Task: estimate the scalar-relativistic CCSD(T) result for a two-atom system of uncharged Be and In in free space (head-on approach along the lowest potential curve found, at the stated c.m. energy) (remark: not checked against measurements).
Answer: distance of closest approach r_0 at E = 1 eV 1.940 Å, distance of closest approach r_0 at E = 3 eV 1.716 Å, distance of closest approach r_0 at E = 10 eV 1.382 Å, distance of closest approach r_0 at E = 30 eV 1.079 Å, distance of closest approach r_0 at E = 100 eV 0.798 Å and distance of closest approach r_0 at E = 300 eV 0.577 Å

Task: estimate the ωB97M-V//ωB97X-D3(BJ) result for gaseous MoCl4(PMe3)2 (name: tetrachlorobis(trimethylphosphine)molybdenum).
Answer: positive-ion energy change on relaxing from the neutral's geometry -0.64 eV and E(anion, optimized) − E(anion, neutral geometry) -0.35 eV

Task: estimate the r2SCAN-D4//ωB97X-D3(BJ) result for the gas-phase ligand exchange HfF4 + AlH3 → HfHF3 + AlH2F (remark: not checked against measurements).
Answer: 298 K reaction enthalpy 30.8 kJ mol⁻¹

Q: What does ωB97M(2)//PBE0-D3(BJ) give for the gas-phase reaction AlClF2 → AlClF + F (remark: not checked against measurements)?
A: The ΔH_298K of reaction is 634.4 kJ mol⁻¹.

Q: What does LAK on r2SCAN geometries give for a Zn atom (bonded to 4 O at 1.89 to 2.04 Å) in InGaZnO4 (amorphous, quench rate = 3 K/ps) (pristine, quenched model 5) (remark: such values missed their lab check; a learned potential made the glass)?
A: The ⁶⁷Zn quadrupole coupling C_Q (eQV_zz/h) is 18.0 MHz.

Q: What does ωB97M-V/SMD//B3LYP-D4 give for the aqueous cleavage of the Si-C bond of Si(OH)3-CH2Cl (a cluster model of a low-k film, as made or after a plasma) by HF (3 further explicit waters, etchant at 1 mol/L, associative path) (remark: this method missed its lab check; the change with temperature is unreliable)?
A: The maximum Gibbs energy rise from the reactants or any minimum to a later transition state at 80 °C is 157.3 kJ mol⁻¹ and the log₁₀(k_TST/s⁻¹) per bond (80 °C, [etchant] = 1 M) is -10.4.

Q: What does HSE06 on r2SCAN+rVV10 geometries give for BaZrO3 with the ilmenite structure (relaxed to zero stress) (remark: not checked against measurements; the ilmenite-type cell's phonons weren't tested)?
A: The excess energy over the perovskite form is 542.2 meV per formula unit.

Task: estimate the harmonic transition-state theory on rev-vdW-DF2 result for the decomposition of surface-bound HCOOH to surface-bound CHOH and O on Mo(110) already carrying 10.7 O adatoms per nm² (in-plane cell area 1.12 nm²) (remark: this method missed its lab check on clean surfaces' barriers; the layer has a lower arrangement that the search missed; the barrier may be far too high, as the path may not begin at the reactant's lowest pose; counts from the reactant's rearranged layer; the top may be too high, as its layer is in a higher form than the reactant's; any barrier to entering the layer is left out).
Answer: log10 γ (reaction probability per gas-phase collision with the surface, no blocking by the layer, 300 °C) -5.3

Task: estimate the DFT (PBEsol) result for the tetragonal P42/nmc phase of Hf0.5Zr0.5O2 with Al (12.5% of cation sites) and Ti (6.25% of cation sites), charge-balanced by vacancies on 3.12% of the O sublattice (σ = 0, single SQS configuration, Hf13Zr13Al4Ti2O62) (remark: not checked against measurements; the tetragonal cell is distorted, and is tetragonal only on average).
Answer: calculated energy gap (counting any defect levels) 3.12 eV

Task: estimate the ωB97M-V/SMD//B3LYP-D4 with no outer waters result for [Ga(C4H5NO2)(OH)(H2O)4]2+ (solvent: water) (octahedral, singlet, ligand bound by 1 carbonyl O, protonated at amide N; ligand, in any protonation state: succinimidate).
Answer: intrinsic atomic orbital (IAO) charge of the Ga atom 1.36 e, intrinsic atomic orbital charge on the succinimidate ligand 0.20 e, net IAO charge on coordinated hydroxide -0.51 e, mean q_IAO per H₂O ligand 0.23 e and IAO charge on the most positive H 0.452 e

Task: estimate the RPBE//rev-vdW-DF2 result for the dissociation of adsorbed MoCl4 into adsorbed MoCl3 and Cl on Mo/N-terminated β-Mo2N(001) (remark: it probably has a faster way to split).
Answer: activation barrier relative to the adsorbed reactant 0.64 eV and transition-state energy referenced to the vapor-phase reactant -3.17 eV

Q: What does r2SCAN meta-GGA give for a +2 charged peroxide defect (self-trapped holes) in amorphous indium gallium zinc oxide (In:Ga:Zn = 4:1:1) (avg. of sites at the VB top) (remark: a learned potential made the glass; not checked against measurements, and a related check on crystals missed)?
A: The E_CBM - E(2+/0) is 1.11 eV and the E(2+/0) - E_VBM is 0.06 eV.